complex formation in water ([BiCl2(H2O)6]⁺ + Cl⁻ ⇄ [BiCl3(H2O)3] + 3 H2O) by ωB97M-V/SMD//B3LYP-D4 with 12 explicit outer waters (remark: this method missed its lab check; the method's mean absolute error on like measurements is 1.8 log units) => base-10 logarithm of the binding constant K at 25 °C 0.3, standard reaction Gibbs energy at 25 °C -1.6 kJ/mol
polar Pca2_1 HfO2(001) slab between the (111) faces of two iridium electrodes shorted together, 8 cation layers, mismatch taken up by straining the fcc Ir, abrupt interfaces, no domain walls, P = 0 taken at cubic fluorite by r2SCAN+rVV10 (remark: not checked against measurements; the electrode is strained by up to 6.4%) => through-thickness electric field in the film (positive along P, negative against it) 0.2 MV/cm